DFT results

AlBaBO3F2 (P-62c, no. 190), -1.5% [0001] uniaxial strain by r²SCAN (remark: doubtful) -> mh* (harmonic average over directions) 5.513 m_0
Ir6ScAsP3 (P-6, no. 174) by MACE-MPA-0 (machine-learned potential) -> lowest Γ-point phonon frequency excluding acoustic modes (imaginary reported as negative) 21.15 1/cm
PdPtSi2 (P21, no. 4) by PET-OMat-S (machine-learned potential) -> B0 158 GPa
Ag7InO4 (C2/m, no. 12), under 20 GPa pressure by PBE -> theoretical density 8.831 g/cm³, average nearest-neighbor distance ⟨dNN⟩ 2.065 Å, volume strain εV -24.07 %
Zn3Mn2VTi2 (Amm2, no. 38), +3% (001) biaxial strain by MACE-MPA-0 (machine-learned potential) -> E_strain 6.014 meV atom⁻¹, average of the two in-plane principal stresses (tension taken as positive) 2.315 GPa
CdSiMoO6 (P312, no. 149), +3.6% [1-100] uniaxial strain by PET-OMat-S+D3(BJ) (machine-learned potential) -> V/N 11.5 A^3/atom
Li2GeMoO6 (R-3, no. 148) by HSE06@PBE -> calculated minimum direct band gap 4.366 eV
Tl2As2HfS6 (P-3) by HSE06@PBE -> calculated bandgap 2.48 eV